First-principles data

rVV10 run on SrI2 (strontium iodide) [R-3m], Se_I (site 2 of 2), 1 in 16 finished: net magnetic moment of the simulation cell (spin only) = 1 Bohr magnetons
r2SCAN run on Ti2CrIr [P4/mmm], Mn_Cr, 25% Mn (remark: doubtful) finished: net magnetic moment of the simulation cell (spin only) = 2.584 Bohr magnetons, largest single-site spin moment (m_max) = 1.405 Bohr magnetons
PBEsol run on SrCa3Sn4O12 [Pm], Al_Sn (site 2 of 2), 1 in 8 finished: net magnetic moment of the simulation cell (spin only) = 1 Bohr magnetons, largest single-site spin moment (m_max) = 0.205 Bohr magnetons
BEEF-vdW run on CaMnF6 [P312], neutral Mn_i, 24-atom cell finished: net magnetic moment of the simulation cell (spin only) = 16 Bohr magnetons, largest single-site spin moment (m_max) = 4.287 Bohr magnetons
r2SCAN+rVV10 run on Mg3N2 (magnesium nitride) [Ia-3], Br_N (site 2 of 2), 1 in 16 (remark: doubtful: the moment doesn't fit the electron count, so bands are partly filled on this k-mesh) finished: net magnetic moment of the simulation cell (spin only) = 0.889 Bohr magnetons, largest single-site spin moment (m_max) = 0.028 Bohr magnetons
LAK run on Ba3SrNb2O9 [P-3m1], Cl_O (6-fold site), 1 in 18 (remark: doubtful) finished: net magnetic moment of the simulation cell (spin only) = 0.365 Bohr magnetons, largest single-site spin moment (m_max) = 0.225 Bohr magnetons
r2SCAN+rVV10 run on HfTiS4 [P2_1/m], neutral Vac_S (next to 3 Ti), 36-atom cell finished: net magnetic moment of the simulation cell (spin only) = 1.999 Bohr magnetons, largest single-site spin moment (m_max) = 0.510 Bohr magnetons
PBEsol run on CsGaH4 [Pnma], Sn_Ga, 12.5% Sn finished: net magnetic moment of the simulation cell (spin only) = 1 Bohr magnetons, largest single-site spin moment (m_max) = 0.161 Bohr magnetons
r2SCANh run on Mg4AlTaO8 [F-43m], W_Ta, 1 in 4 finished: net magnetic moment of the simulation cell (spin only) = 1 Bohr magnetons, largest single-site spin moment (m_max) = 0.495 Bohr magnetons
HSE06 run on Nb2Fe3Co [R-3m], Ni_Fe, 1 in 12 (remark: doubtful) finished: net magnetic moment of the simulation cell (spin only) = 43.22 Bohr magnetons
r2SCAN+D3(BJ) run on In3AsS3 [P1], Sn_As, 1 in 4 (remark: doubtful: the moment doesn't fit the electron count, so bands are partly filled on this k-mesh) finished: net magnetic moment of the simulation cell (spin only) = 0.671 Bohr magnetons, largest single-site spin moment (m_max) = 0.115 Bohr magnetons
mBEEF run on MgNiO3 [R-3], neutral Vac_Ni, 40-atom cell finished: net magnetic moment of the simulation cell (spin only) = 4.001 Bohr magnetons, largest single-site spin moment (m_max) = 0.685 Bohr magnetons
r2SCAN run on SrWO4 (strontium tungstate) [C2/c], Au_W, 1 in 4 finished: net magnetic moment of the simulation cell (spin only) = 3 Bohr magnetons, largest single-site spin moment (m_max) = 0.594 Bohr magnetons
r2SCAN run on Ga6N5P [R3], neutral N vacancy (site 3 of 3), 24-atom cell finished: net magnetic moment of the simulation cell (spin only) = 1 Bohr magnetons, largest single-site spin moment (m_max) = 0.113 Bohr magnetons
PBEsol run on Cu2CoCrO4 [C2/m], vanadium incorporated on the Cr sublattice, 1 in 4 finished: net magnetic moment of the simulation cell (spin only) = 1 Bohr magnetons, largest single-site spin moment (m_max) = 2.282 Bohr magnetons
r2SCAN+D3(BJ) run on K2PtBr4 (potassium tetrabromoplatinate) [P4/mmm], Te_Br, 1 in 16 finished: net magnetic moment of the simulation cell (spin only) = 1 Bohr magnetons
optB88-vdW run on LaIn2BiSe4 [P2/m], As_Se (next to 2 Bi, 3 In and 1 La), 1 in 16 (remark: doubtful) finished: net magnetic moment of the simulation cell (spin only) = 0.331 Bohr magnetons, largest single-site spin moment (m_max) = 0.067 Bohr magnetons
SOGGA11 run on Mg2SiO4 (magnesium orthosilicate) [Cmc2_1], Co_Mg (6-fold site), 12.5% Co finished: net magnetic moment of the simulation cell (spin only) = 3 Bohr magnetons, largest single-site spin moment (m_max) = 2.551 Bohr magnetons
LDA run on MgTe [R-3m], Bi substituting for Mg, 1 in 14 (remark: doubtful: the moment doesn't fit the electron count, so bands are partly filled on this k-mesh) finished: net magnetic moment of the simulation cell (spin only) = 0.869 Bohr magnetons, largest single-site spin moment (m_max) = 0.197 Bohr magnetons
r2SCAN run on Pb3TiO5 [P2_1], Ag_Pb (site 2 of 3), 8.33% Ag finished: net magnetic moment of the simulation cell (spin only) = 1 Bohr magnetons, largest single-site spin moment (m_max) = 0.428 Bohr magnetons
PBEsol run on scheelite-type YVO4 [I41/a], Te substituting for V, 1 in 4 finished: net magnetic moment of the simulation cell (spin only) = 1 Bohr magnetons, largest single-site spin moment (m_max) = 0.192 Bohr magnetons
r2SCAN+rVV10 run on LiSrCuF6 [P312], O_F, 1 in 18 finished: net magnetic moment of the simulation cell (spin only) = 7 Bohr magnetons, largest single-site spin moment (m_max) = 1.240 Bohr magnetons
EV93 run on NaPS3 [P21/m], Cl substituting for S (site 1 of 5), 1 in 24 finished: net magnetic moment of the simulation cell (spin only) = 1.007 Bohr magnetons, largest single-site spin moment (m_max) = 0.229 Bohr magnetons
r2SCAN run on CsLaTe2 [R-3m], Bi_Te, 1 in 14 finished: net magnetic moment of the simulation cell (spin only) = 1 Bohr magnetons, largest single-site spin moment (m_max) = 0.486 Bohr magnetons
r2SCAN+D3(BJ) run on HfZrSSe3 [P3m1], I_S (next to 3 Zr), 1 in 6 (remark: doubtful: the moment doesn't fit the electron count, so bands are partly filled on this k-mesh) finished: net magnetic moment of the simulation cell (spin only) = 0.595 Bohr magnetons, largest single-site spin moment (m_max) = 0.099 Bohr magnetons
PBEsol run on ferroelectric LN [R3c], Re_Nb, 1 in 8 finished: net magnetic moment of the simulation cell (spin only) = 2 Bohr magnetons, largest single-site spin moment (m_max) = 0.836 Bohr magnetons
r2SCAN run on FeNiAu2 [P4mm], neutral Vac_Au (next to 8 Au, 1 Fe and 4 Ni), 32-atom cell (remark: doubtful) finished: net magnetic moment of the simulation cell (spin only) = 30.73 Bohr magnetons
HSE06 run on 2H-aluminum nitride, Ag_Al, 1 in 36 finished: net magnetic moment of the simulation cell (spin only) = 2 Bohr magnetons, largest single-site spin moment (m_max) = 0.412 Bohr magnetons
r2SCAN+D4 run on GaB4P4Sb [I-4], neutral P vacancy, 30-atom cell finished: net magnetic moment of the simulation cell (spin only) = 0.926 Bohr magnetons, largest single-site spin moment (m_max) = 0.290 Bohr magnetons
PBEsol run on CuFeI4 [C2], neutral Vac_Cu, 36-atom cell (remark: doubtful) finished: net magnetic moment of the simulation cell (spin only) = 0.000 Bohr magnetons, largest single-site spin moment (m_max) = 3.401 Bohr magnetons
WC run on Tl3TeO3F3 [R3], Cd substituting for Tl (next to 3 F and 3 O), 1 in 9 finished: net magnetic moment of the simulation cell (spin only) = 0.998 Bohr magnetons, largest single-site spin moment (m_max) = 0.170 Bohr magnetons
r2SCAN+rVV10 run on BaRh2F12 [P-1], neutral Vac_Rh, 30-atom cell finished: net magnetic moment of the simulation cell (spin only) = 9 Bohr magnetons, largest single-site spin moment (m_max) = 1.164 Bohr magnetons